Calculated properties

According to HSE06, an O vacancy near the interface of orthorhombic HfO2(100) on amorphous SiO2 (depth 3.0 Å in o-HfO2 (from interface 2), 4-fold Hf-coordinated site) (remark: one site in one model; this method missed its lab check) has a (0/-2) charge transition level above the VBM of orthorhombic HfO2 of 5.22 eV, a (0/-2) transition level below the conduction band minimum of orthorhombic HfO2 of 0.81 eV, a thermodynamic transition level ε(0/-2) relative to the valence band maximum of amorphous SiO2 of 5.63 eV and a separation between the amorphous SiO2 conduction-band edge and the 0/-2 trap level, EC − Et of 1.84 eV.
According to DD-PBE0 on HSE06 geometries, Hf on Si's site next to Hf on Si's site in beta-Si3N4 [P63/m] (charge -1, spin 1/2, about C1 symmetry, nucleus: Si with 4 N at 1.66 to 1.74 Å, 3.06 Å from the atom with the most spin) (remark: the isotropic part lacks core polarization) has an isotropic HFCC of ²⁹Si of -45.1 MHz and an anisotropic part b of the silicon-29 hyperfine interaction (where A∥ = a + 2b) of -2.33 MHz.
According to RPBE on r2SCAN geometries, Mo_i in amorphous Ta50Si20N30 (relaxation started from the biggest holes in the network, averaged over sites) (remark: not checked against measurements; a learned potential made the glass; the glass settled further at some sites; an estimate, as the glass settled further at some sites) has a solution energy referenced to bulk Mo of 0.30 eV.
According to rev-vdW-DF2, Al(N(CH3)2)2(iPr-amd) adsorbed on Al/Cu-terminated θ-CuAl2(101) (iPr-amd: N,N'-diisopropylacetamidinate) has a smallest bond length between Al of the adsorbate and Cu of the surface of 2.73 Å, a minimum Al-Al bond length between adsorbate and surface of 2.97 Å, a smallest bond length between N of the adsorbate and Al of the surface of 1.99 Å, a length of the Al–C bond in the adsorbed state of 2.42 Å, a d_max(C-C) within the adsorbate of 1.54 Å and a d_max(Al-N) within the adsorbate of 2.06 Å.
According to PBEsol, the band of the C-C stretch of CH3 bonded to C (mixed with the rock of CH3 bonded to C; the higher in wavenumber of 2 such; 2 modes per cell) at the reacting site after the step O-H* + O-Hf(NEtMe)3* → (O)2Hf(NEtMe)2* + HNEtMe (earlier: Hf(NEtMe)4 binds at O-H and loses NEtMe as HNEtMe) on amorphous SiO2 surface model (OH coverage = 4.1 nm⁻²) (slab model with a cell area of 1.5 nm²) (remark: not checked against measurements; one small patch, and a learned potential made the glass; the product may have lower forms; rough, from few k-points) has an in-plane infrared intensity Ix + Iy per cell of 3.9 km/mol.
At the DD-r2SCAN level, the vacancy-yttrium pair (V_O–Y_Al) in sapphire (aluminum oxide) (net magnetization 0 μB (q = 0), 1 μB (q = -1)) (remark: such barriers missed their lab check, and real ones can be far lower) shows a classical barrier for electron capture at charge state 0 (configuration-coordinate diagram) of 0.12 eV and an activation barrier for capture of an electron at charge 0, Marcus model of 0.13 eV.
At the ωB97M-V/C-PCM//B3LYP-D4 level, HF2⁻-mediated Ge–O bond scission in the GeO2 model cluster Ge(OH)3-OGe(OH)3 in water (3 additional explicit H₂O, etchant at 1 mol L⁻¹, associative reaction path) (remark: this method missed its lab check) shows a ΔG(INT1, adduct) at 25 °C relative to separated reactants of -12.5 kJ/mol.
According to HSE06 on r2SCAN geometries, an In atom (neighbours O at 2.10, 2.12, 2.22, 2.29 and 2.33 Å; H at 1.90 Å; nearest metal In at 3.25 Å; 1.9 Å from the defect) at interstitial H (charge -1; as H on metal; nearest metals In at 1.9 Å, In at 2.0 Å, Zn at 2.7 Å, Ga at 2.9 Å and In at 3.4 Å) in amorphous phase of In-Ga-Zn-O with 3:1:1 cation stoichiometry (remark: such values missed their lab check, which had only other elements; a learned potential made the glass; usually not the lowest form at this charge) has a ¹¹⁵In NMR quadrupolar coupling parameter C_Q of 303 MHz and an electric field gradient asymmetry parameter of 0.66.
At the LAK on r2SCAN geometries level, an In atom (with a share of the trapped electrons; neighbours O at 2.18, 2.21 and 2.24 Å; nearest metal Ga at 2.66 Å; 1.88 Å from the defect) at an O vacancy holding one H (charge -1; as H on metal; the missing O was bonded to 1 In, 1 Ga and 1 Zn; nearest metals Ga at 1.6 Å, In at 1.9 Å, Zn at 1.9 Å, Ga at 3.2 Å and In at 3.5 Å) in a-InGaZnO4 (cooling rate 3 K/ps) (remark: such values missed their lab check, which had only other elements; a learned potential made the glass; metals trap two of the electrons, and in HSE06 such forms are almost never as stable as charge +1; includes a lasting rearrangement of the glass; the sign means little, as η is near 1) shows a ¹¹⁵In NMR quadrupolar coupling parameter C_Q of -323 MHz and an electric field gradient asymmetry parameter of 0.88.
According to ωB97M-V//ωB97X-D3(BJ), the product complex of the gas-phase ligand exchange W((CH3)3CN)2(N(CH3)2)2 + AlH3 → WH((CH3)3CN)2(N(CH3)2) + AlH2(N(CH3)2) (S = 0) (remark: not checked against measurements) has a H(298 K) − ΣH(free reactants, 298 K) of -206.2 kJ/mol.
According to transition-state theory with Eckart tunneling on ωB97M-V//ωB97X-D3(BJ), the gas-phase ligand exchange Cu(dmap)2 + BCl3 → Cu(dmap)Cl + BCl2OCH(CH2N(CH3)2)(CH3) (dmap: 1-dimethylamino-2-propoxide) (remark: not checked against measurements; in ωB97M-V at 300 °C it's limited by collisions, so only an upper bound; overstated, as the saddle lies below the reactants) has a log10 of the reaction efficiency k/k_coll at 100 °C in the high-pressure limit of 0.0, a log10 of the reaction efficiency k/k_coll at 200 °C in the high-pressure limit of 0.0, a log10 of the reaction efficiency k/k_coll at 300 °C in the high-pressure limit of 0.0 and a log10 of the reaction efficiency k/k_coll at 400 °C in the high-pressure limit of 0.0.
According to r²SCAN, the iron monoaluminide(100) surface [Pm-3m] (17.0 Å slab, cut between atomic planes 1.42 Å apart, with Fe outermost on one side and Al on the other, reconstructed in a cell of 5.68 × 5.68 Å, on the side cut with Fe outermost, for the outermost Fe atom) (remark: a lower, probably false magnetic state was set aside) has a Bader charge of -0.80 e and a minimum Fe-Fe distance of 2.248 Å.
According to PBEsol, (Ca, Si)-codoped w-Al0.67Sc0.33N with Ca on 2.08% and Si on 2.08% of cation sites (zero stress, single Al30Sc16SiCaN48 SQS, lowest-energy unconstrained switching path found, 48 f.u. reversed) (remark: not checked against measurements) has a ferroelectric switching energy barrier of 57.6 meV per formula unit.
According to r2SCAN ΔSCF on HSE06 geometries, a Si atom (bonded to 4 N at 1.69 to 1.81 Å; 1.7 Å from the defect's centre; 3.0 Å into the amorphous Si3N4 from the interface at the N face (000-1) of Al0.25Ga0.75N) at an N vacancy (charge +3; 4.0 Å into the amorphous Si3N4 from the interface at the N face (000-1) of Al0.25Ga0.75N) in a stack of Si3N4/Al0.25Ga0.75N (polar faces) (remark: atoms' shifts narrowly missed their lab check; one small model of the interface; the frozen core made Si's shifts 12% too large in test molecules) has a defect-induced shift in the Si 2p binding energy of the same atom of 2.07 eV.
At the LAK on r2SCAN geometries level, an In atom (bonded to 5 O; 3.77 Å from the defect) at an O vacancy with one H 2.3 Å away (charge -1; as H on metal; the missing O was bonded to 3 In; the metals nearest to the vacant site are In at 1.3 Å, In at 2.0 Å, In at 2.5 Å, In at 3.7 Å and In at 3.8 Å) in amorphous oxide of In and Ga in the atomic ratio 3:1 (remark: such values missed their lab check, which had only other elements; a learned potential made the glass; the structure isn't a minimum in HSE06; it may ionize in a larger cell; metals trap two of the electrons, and in HSE06 such forms are almost never as stable as charge +1) shows a ¹¹⁵In NMR quadrupolar coupling parameter C_Q of 131 MHz.
According to HISS, the silicon-silicon pair (Si_Hf–Si_Hf) in monoclinic hafnia (net magnetization 1 μB (q = -1), 0 μB (q = -2)) (remark: one charge is never the lowest (negative U); such values missed their lab check) has a vertical photoionisation energy for electron release from charge state -2 of 2.47 eV.